{"formula": "amorphous SiO2 with a surface OH density of 4.1 nm⁻²", "case": "band of the Si-O stretch of OH bonded to Si (the lower in wavenumber of 2 such; one mode per cell) at the reacting site before the step O-H* + O-Hf(NEtMe)3* → (O)2Hf(NEtMe)2* + HNEtMe (earlier: Hf(NEtMe)4 binds at O-H and loses NEtMe as HNEtMe), 1.5 nm² cell", "xc": "GGA-PBEsol", "remark": "not checked against measurements; one small patch, and a learned potential made the glass; less sure, as it couples to atoms that were held; rough, from few k-points", "per-cell infrared absorption intensity summed over x and y in the surface plane [km/mol]": 400}